We ran LAK on r2SCAN geometries on an O atom (of a hydroxyl; neighbours Ga at 1.89 Å (which has 4 O), In at 2.17 Å (5 O); H at 0.977 Å; 0.98 Å from the defect) at interstitial H (charge +1; as a hydroxyl; nearest metals Ga at 2.5 Å, Ga at 2.7 Å, In at 2.8 Å, Ga at 3.3 Å and Ga at 3.9 Å) in a-InGaZnO₄ at a low density of 4.75 g/cm³ (remark: such values missed their lab check; a learned potential made the glass; includes a lasting rearrangement of the glass; the sign means little, as η is near 1) and found that its ¹⁷O quadrupole coupling C_Q (eQV_zz/h) is -5.84 MHz and its ηQ is 0.86.
We ran LAK on r2SCAN geometries on an O atom (bonded to 2 Ga and 1 Zn; 3.94 Å from the defect) at an O vacancy holding two H (charge 0; as two H on metals; the missing O was bonded to 1 In, 1 Ga and 1 Zn; nearest metals Ga at 2.2 Å, Zn at 2.2 Å, In at 2.3 Å, Zn at 3.3 Å and Zn at 3.5 Å) in amorphous In-Ga-Zn-O (In:Ga:Zn = 1:3:6) (remark: such values missed their lab check; a learned potential made the glass) and found that its ¹⁷O quadrupole coupling C_Q (eQV_zz/h) is 5.31 MHz.
When an O atom (bonded to 2 Ga and 2 Zn at 1.84 to 2.24 Å) in amorphous In-Ga-Zn-O (In:Ga:Zn = 1:1:4) (defect-free, melt-quenched sample 1) is calculated with LAK on r2SCAN geometries (remark: such values missed their lab check; a learned potential made the glass), the ¹⁷O quadrupole coupling C_Q (eQV_zz/h) is 3.35 MHz.
We ran DFT (r2SCAN) on an O atom (bonded to 3 Ga; 3.41 Å from the defect) at interstitial H (charge +1; as a hydroxyl; nearest metals Zn at 2.4 Å, In at 2.6 Å, In at 2.6 Å, Ga at 2.9 Å and Ga at 3.0 Å) in amorphous In-Ga-Zn-O (In:Ga:Zn = 1:2:1) (remark: such values missed their lab check; a learned potential made the glass) and found that its ¹⁷O quadrupole coupling C_Q (eQV_zz/h) is 5.51 MHz and its ηQ is 0.48.
We ran LAK on r2SCAN geometries on an O atom (bonded to 3 In and 1 Zn at 2.11 to 2.18 Å) in amorphous In-Ga-Zn oxide (In:Ga:Zn = 10:1:1) (defect-free, quenched sample 1) (remark: such values missed their lab check; a learned potential made the glass) and found that its ¹⁷O quadrupole coupling C_Q (eQV_zz/h) is 1.56 MHz.
When an O atom (bonded to 4 In at 2.07 to 2.47 Å) in amorphous In-Ga-Zn-O (In:Ga:Zn = 2:2:1) (defect-free, melt-quenched sample 1) is calculated with DFT (r2SCAN) (remark: such values missed their lab check; a learned potential made the glass; the sign means little, as η is near 1), the ¹⁷O quadrupole coupling C_Q (eQV_zz/h) is 3.52 MHz and the ηQ is 0.99.
We ran LAK on r2SCAN geometries on an O atom (bonded to 3 In and 1 Zn; 3.74 Å from the defect) at interstitial H (charge -1; as a hydroxyl; nearest metals In at 2.4 Å, Zn at 2.6 Å, In at 2.8 Å, In at 2.8 Å and In at 3.1 Å) in amorphous In-Ga-Zn oxide (In:Ga:Zn = 4:1:1) (remark: such values missed their lab check; a learned potential made the glass; metals trap two of the electrons, and in HSE06 such forms are almost never as stable as charge +1; includes a lasting rearrangement of the glass) and found that its ¹⁷O quadrupole coupling C_Q (eQV_zz/h) is 1.95 MHz.
We ran DFT (r2SCAN) on an O atom (bonded to 3 In; 3.74 Å from the defect) at an O vacancy holding one H (charge +1; as H on metal; the missing O was bonded to 3 In; nearest metals In at 1.9 Å, In at 2.3 Å, In at 2.4 Å, In at 3.4 Å and In at 4.0 Å) in In₂O₃ in the amorphous phase (remark: such values missed their lab check; a learned potential made the glass) and found that its ¹⁷O quadrupole coupling C_Q (eQV_zz/h) is 4.31 MHz and its ηQ is 0.63.
We ran DFT (r2SCAN) on an O atom (bonded to 3 Ga; 2.67 Å from the defect) at an O vacancy holding one H (charge +1; as H on metal; the missing O was bonded to 4 Ga; nearest metals Ga at 1.8 Å, Ga at 2.1 Å, Ga at 2.2 Å, Ga at 2.3 Å and Ga at 3.4 Å) in amorphous Ga2O3 (remark: such values missed their lab check; a learned potential made the glass) and found that its ¹⁷O quadrupole coupling C_Q (eQV_zz/h) is 4.36 MHz and its ηQ is 0.54.
We ran r2SCAN with semicore states on an O atom (bonded to 2 Ga and 1 Zn at 1.82 to 1.92 Å) in amorphous In-Ga-Zn-O (In:Ga:Zn = 1:1:2) (defect-free, melt-quenched sample 2) (remark: such values missed their lab check; a learned potential made the glass) and found that its ¹⁷O quadrupole coupling C_Q (eQV_zz/h) is 5.39 MHz.
When an O atom (bonded to 3 In and 1 Ga at 1.89 to 2.55 Å) in amorphous indium-gallium oxide (1:1 In:Ga) (defect-free, melt-quenched sample 4) is calculated with LAK on r2SCAN geometries (remark: such values missed their lab check; a learned potential made the glass), the ¹⁷O quadrupole coupling C_Q (eQV_zz/h) is 3.04 MHz.
When an O atom (bonded to 3 In and 1 Zn; 3.17 Å from the defect) at an O vacancy (charge 0; the missing O was bonded to 3 In and 1 Zn; nearest metals In at 1.8 Å, In at 2.0 Å, Zn at 2.1 Å, In at 2.6 Å and Ga at 3.3 Å) in amorphous In-Ga-Zn-O (In:Ga:Zn = 2:1:1) is calculated with HSE06 on r2SCAN geometries (remark: such values missed their lab check; a learned potential made the glass), the ¹⁷O quadrupole coupling C_Q (eQV_zz/h) is 2.39 MHz.
We ran DFT (r2SCAN) on an O atom (of a hydroxyl; neighbours Zn at 2.01 Å (which has 4 O), Zn at 2.23 Å (4 O), Zn at 2.32 Å (4 O), In at 2.47 Å (6 O); H at 0.989 Å; 0.99 Å from the defect) at an O vacancy holding two H (charge +2; as one H on metal and a hydroxyl; the missing O was bonded to 2 In and 2 Zn; nearest metals Zn at 1.8 Å, Zn at 2.3 Å, In at 2.5 Å, In at 2.6 Å and Zn at 2.8 Å) in amorphous indium-zinc oxide (1:3 In:Zn) (remark: such values missed their lab check; a learned potential made the glass) and found that its ¹⁷O quadrupole coupling C_Q (eQV_zz/h) is -5.40 MHz and its ηQ is 0.58.
We ran LAK on r2SCAN geometries on an O atom (bonded to 3 Ga at 1.89 to 2.00 Å) in amorphous Ga-Zn oxide (Ga:Zn = 5:1) (defect-free, quenched sample 1) (remark: such values missed their lab check; a learned potential made the glass) and found that its ¹⁷O quadrupole coupling C_Q (eQV_zz/h) is 5.32 MHz.
When an O atom (bonded to 2 Ga and 2 Zn at 1.87 to 2.09 Å) in amorphous gallium-zinc oxide (2:1 Ga:Zn) (defect-free, melt-quenched sample 2) is calculated with HSE06 on r2SCAN geometries (remark: such values missed their lab check; a learned potential made the glass), the ¹⁷O quadrupole coupling C_Q (eQV_zz/h) is 3.53 MHz.